DFT results

compound	space group	system	theory	remark	result
TeZn	-	point defect Au_Zn	HSE06	a further charge may be stable	highest stable charge 0.00 e; lowest stable charge -1 e
surface dissociation step CH3CH* + * → CH3C* + H* on Co/Si-terminated CoSi(100)	-	-	rev-vdW-DF2	-	C-H distance in the transition state (breaking bond) 1.63 Å; magnitude of the transition state's imaginary frequency (rigid slab) 600 cm-1; net Bader charge on the adsorbate in the transition state -0.95 e; zero-point correction to the forward barrier -0.11 eV
AlRu	Pm-3m	cobalt diffusion via vacancies, on Al's site, paired with a vacancy of Al	optB86b-vdW on r2SCAN geometries	not checked against measurements; the vacancy wasn't relaxed in its final electronic state	solute-vacancy binding energy (positive if they attract) -0.01 eV
amorphous SiO2 between Mo(110) electrodes with 1.8 more O per nm²	-	mean line of the regular Mo atoms inside the electrode in a stack	PBEsol ΔSCF on r2SCAN geometries	one small model of the interface; the stack has a lower, rebuilt form	core-level Mo 3d5/2 binding energy (from the Fermi level, calibrated to one measured line) 228.13 eV